Task: estimate the r²SCAN result for a (1 0 0)-oriented surface of PdZrAs2 (No. 129) (3.9 Å thick film).
Answer: surface energy 1.06 J/m2